Calculated properties

CaNbN2 (No. 166) by DFT (r2SCAN) → density 5.53 g/cm³, energy relative to competing phases 14 meV per atom, E_coh 5.90 eV per atom, D(EF) 0.41 per eV per atom
TaNbC2 (No. 227) by DFT (r2SCAN) → density 11.06 g/cm³, energy relative to competing phases -5 meV per atom, E_coh 8.07 eV per atom, D(EF) 0.35 per eV per atom
tetragonal YC2 (I4/mmm) by DFT (r2SCAN) → density 4.49 g/cm³, energy relative to competing phases 53 meV per atom, E_coh 6.81 eV per atom, D(EF) 0.25 per eV per atom [observed: density 4.528 g/cm³ (CaC2 type), cohesive energy 6.81 eV per atom (tetragonal, atomization energy from thermochemical data at 298 K)]
HgPt2I6 (No. 2) by r2SCAN+rVV10 → density 7.16 g/cm³, energy relative to competing phases 34 meV per atom, E_coh 2.60 eV per atom
Na4SiSe3S (P21) by DFT (PBE) → density 2.81 g/cm³, energy relative to competing phases 5 meV per atom, E_coh 3.19 eV per atom
WSeICl2 (No. 71) by r2SCAN+rVV10 → density 5.73 g/cm³, energy relative to competing phases -20 meV per atom, E_coh 3.80 eV per atom
SrMnBeAs2 (No. 129) by r2SCAN+rVV10 → density 5.04 g/cm³, energy relative to competing phases 20 meV per atom, E_coh 3.90 eV per atom
KInSnS4 (P21/m) by DFT (PBE) → density 3.43 g/cm³, energy relative to competing phases -24 meV per atom, E_coh 3.39 eV per atom [observed: KInSnS4 (hexagonal): density 3.249 g/cm³ (calculated from X-ray cell)]
BaSc2Se4 (Cmcm) by DFT (r2SCAN) → density 4.96 g/cm³, energy relative to competing phases 39 meV per atom, E_coh 4.97 eV per atom
La2CrReO8 (No. 2) by DFT (r2SCAN) → density 6.72 g/cm³, E_coh 6.15 eV per atom
K3TiCl2F4 (No. 53) by r2SCAN+U → density 2.58 g/cm³
KB2PO6 (No. 9) by DFT (r2SCAN) → density 2.93 g/cm³, energy relative to competing phases 32 meV per atom, E_coh 5.85 eV per atom
LaOs2B2C (I4/mmm), no spin by DFT (r2SCAN) → density 11.60 g/cm³, E_coh 6.95 eV per atom, D(EF) 0.61 per eV per atom
OsGe4P4 (No. 1) by DFT (r2SCAN) → density 6.14 g/cm³, energy relative to competing phases 44 meV per atom, E_coh 4.35 eV per atom
copper manganese tin selenide (No. 82) by r2SCAN+rVV10 → density 5.49 g/cm³, energy relative to competing phases 20 meV per atom [observed: Cu2MnSnSe4 (tetragonal, I-42m): density 5.43 g/cm³ (X-ray density)]
Rb3PtH5 (No. 127) by DFT (r2SCAN) → density 4.26 g/cm³, energy relative to competing phases 4 meV per atom, E_coh 2.60 eV per atom
wurtz-stannite AgCd2GaSe4 (No. 31) by r2SCAN+rVV10 → density 5.64 g/cm³, energy relative to competing phases 2 meV per atom, E_coh 3.08 eV per atom [observed: AgCd2GaSe4 (orthorhombic wurtzite superstructure): density 5.763 g/cm³ (calculated from lattice parameters)]
RbTl2TaS4 (No. 40) by DFT (r2SCAN) → density 5.51 g/cm³, energy relative to competing phases 11 meV per atom, E_coh 4.12 eV per atom
CdS (P63/mmc) by DFT (PBE) → density 5.69 g/cm³, energy relative to competing phases 177 meV per atom, E_coh 2.38 eV per atom [observed: CdS (P63mc): cohesive energy 131.6 kcal/mol; CdS (greenockite, hexagonal, P63mc): density 4.82 g/cm³]
SmFeN2 (No. 63) by DFT (r2SCAN) → density 7.30 g/cm³, energy relative to competing phases 36 meV per atom
FeOBr (Pmmn) by r2SCAN+U → density 4.47 g/cm³, energy relative to competing phases 11 meV per atom
KNa2BN2 (No. 139) by r2SCAN+rVV10 → density 2.29 g/cm³, energy relative to competing phases -37 meV per atom, E_coh 3.86 eV per atom
BeBO2Br (No. 4) by r2SCAN+rVV10 → density 2.69 g/cm³, energy relative to competing phases 79 meV per atom, E_coh 5.66 eV per atom
thallium metaborate (No. 4) by DFT (r2SCAN) → density 5.89 g/cm³, energy relative to competing phases 44 meV per atom, E_coh 5.41 eV per atom
thallium hexachlorostannate (No. 225) by r2SCAN+rVV10 → density 5.11 g/cm³, energy relative to competing phases -81 meV per atom, E_coh 3.09 eV per atom
LiYbSi2O6 (C2/c) by DFT (r2SCAN) → density 4.68 g/cm³, energy relative to competing phases 24 meV per atom, E_coh 6.06 eV per atom
CaBe2(BO3)2 (No. 15) by DFT (r2SCAN) → density 2.80 g/cm³, energy relative to competing phases 44 meV per atom, E_coh 6.46 eV per atom
BaLaRh4P4 (P4/mmm) by DFT (r2SCAN) → density 7.18 g/cm³, energy relative to competing phases 27 meV per atom, E_coh 5.27 eV per atom, D(EF) 0.50 per eV per atom
Ba2Rh9Zn2In6 (R-3m), no spin by DFT (r2SCAN) → density 9.21 g/cm³, E_coh 4.10 eV per atom, D(EF) 0.548 per eV per atom
Cs2KOsO6 (No. 42) by DFT (r2SCAN) → density 5.25 g/cm³, energy relative to competing phases 8 meV per atom, E_coh 4.18 eV per atom
LiFe3O5 (No. 12) by r2SCAN+U → density 4.56 g/cm³
GeSi4 (No. 88) by DFT (r2SCAN) → density 2.98 g/cm³, energy relative to competing phases 4 meV per atom, E_coh 4.51 eV per atom